Calculated properties

According to r2SCAN, a hafnium dopant on a silver site (Hf_Ag) in delafossite silver indium oxide (space group R-3m) (1 out of 7) (remark: doubtful: the run may have ended in a false, metastable or unconverged electronic or spin state) has a calculated E_gap (HOMO-LUMO) of 0.000 eV. At the r2SCAN level, a neutral indium-on-antimony antisite defect (In_Sb) (site 4 of 5) in In7P2Sb5 (space group Cm) (42 atoms per supercell) (remark: doubtful: the moment doesn't fit the electron count, so bands are partly filled on this k-mesh) shows a calculated E_gap (HOMO-LUMO) of 0.000 eV. According to HSE06, strontium digermanide (space group R-3m) has a calculated E_gap (HOMO-LUMO) of 0.000 eV. According to N12, a phosphorus dopant on a selenium site (P_Se) in ordered GeSe0.25Te0.75 (space group Cm) (1 out of 4) has a calculated E_gap (HOMO-LUMO) of 0.000 eV. According to N12-SX, a nickel dopant on a copper site (Ni_Cu) in stannite-type CdCu2GeTe4 (1 out of 8) (remark: doubtful: the run may have ended in a false, metastable or unconverged electronic or spin state) has a calculated E_gap (HOMO-LUMO) of 0.000 eV and a largest on-site spin moment of 0.698 μB. According to HSE06, a neutral aluminum vacancy (V_Al) (next to 4 P) in Al3As2B2P3 (space group R3m) (70 atoms per supercell) has a calculated E_gap (HOMO-LUMO) of 0.000 eV. According to PBE0-1/3, a neutral strontium vacancy (V_Sr) in NiO6PtSr3 (space group R-3c) (44 atoms per supercell) (remark: doubtful: the k-mesh, or the interpolation on it, may be too coarse) has a calculated E_gap (HOMO-LUMO) of 1.130 eV. At the HSE06 level, ordered Hf0.2Zr0.8Zn (space group P4/mmm) shows a calculated E_gap (HOMO-LUMO) of 0.000 eV. At the rVV10 level, a neutral tellurium vacancy (V_Te) (site 1 of 6) in MoTe6W2 (space group P3m1) (36 atoms per supercell) shows a calculated E_gap (HOMO-LUMO) of 0.197 eV. According to r²SCANh, BaFeO6Te (space group P312) has a calculated E_gap (HOMO-LUMO) of 2.160 eV and a largest on-site spin moment of 1.889 μB. At the PBEsol level, Ga substituting for Pb (site 2 of 4) in Pb4Cd2SnTe7 (space group Cm) (1 in 12) shows a calculated E_gap (HOMO-LUMO) of 0.000 eV. At the HSE06 level, a neutral fluorine vacancy (V_F) (site 5 of 6) in CuF11NaZr2 (space group P-1) (30 atoms per supercell) shows a calculated E_gap (HOMO-LUMO) of 0.092 eV, a total spin moment per cell of 1 μB and a largest on-site spin moment of 0.472 μB.